| Formula | Space group | System | Functional | Remark | a_iso(²³Na) [MHz] | ²³Na axial hyperfine parameter b (with A∥ = a + 2b) [MHz] |
|---|---|---|---|---|---|---|
| MgO | - | Na_Mg–H_i, charge -1, spin 1/2, about C3v symmetry, nucleus: Na with 1 H at 1.84 Å and 6 O at 2.18 to 2.30 Å, part of the defect, 1.84 Å from the atom with the most spin | HSE | this charge is never the stable one; the isotropic part lacks core polarization | 2.99 | 4.72 |
| α-Al2O3 | R-3c | Na_Al center, charge 0, spin 1, about C1 symmetry, nucleus: Na with 6 O at 2.04 to 2.24 Å, part of the defect, 2.1 Å from the atom with the most spin | r2SCAN on HSE06 geometries | the isotropic part lacks core polarization | -1.96 | -3.36 |
| α-quartz SiO2 | - | Ge_Si–Na_i, charge 0, spin 1/2, about C1 symmetry, nucleus: Na with 6 O at 2.19 to 2.41 Å, part of the defect, 2.76 Å from the atom with the most spin | DD-PBE0 on HSE06 geometries | this charge is never the stable one; the isotropic part lacks core polarization | 1.29 | 0.43 |